compound & case & functional & e²qQ/h for ⁶⁹Ga [MHz] & ∫(ρ↑ − ρ↓) dV over the atom's Voronoi cell [electrons] \\
\hline
Ga1 N1 & defect pair of a substitutional Mn impurity at the Ga site and a substitutional Sc impurity at the Ga site (Mn_Ga–Sc_Ga), charge +2, spin 1, about Cs symmetry, nucleus: Ga with 4 N at 1.92 to 2.04 Å, 3.2 Å from the atom with the most spin, mean of 2 alike & DD-PBE0 on HSE06 geometries & 28.3 & 0.008 \\
monoclinic Ga2O3 & defect pair of a substitutional Li impurity at the Ga site and an O vacancy defect (Li_Ga–Vac_O), charge +1, spin 1/2, on the Ga site with 4 O at a mean 1.84 Å and the O site with 3 Ga at a mean 1.91 Å, about C1 symmetry, nucleus: Ga with 6 O at 1.92 to 2.07 Å, 2.03 Å from the atom with the most spin & r2SCAN on HSE06 geometries & -9.45 & -0.007 \\